Computed values

compound & symmetry & system & functional & interatomic distance of the most elongated In-P neighbor pair at 0% applied shear strain [Å] & interatomic distance of the most elongated In-P neighbor pair at 1.4% applied shear strain [Å] & interatomic distance of the most elongated In-P neighbor pair at 3.5% applied shear strain [Å] & interatomic distance of the most elongated In-P neighbor pair at 7% applied shear strain [Å] & interatomic distance of the most elongated In-P neighbor pair at 10.5% applied shear strain [Å] & interatomic distance of the most elongated In-P neighbor pair at 14% applied shear strain [Å] \\
\hline
InP & F$\bar{4}$3m, no. 216 & relaxed (111)[11$\bar{2}$] shear, constant hydrostatic P = 4 GPa, stress and strain measured from the pressurized state & r²SCAN & 2.513 & 2.515 & 2.517 & 2.521 & 2.525 & 2.529 \\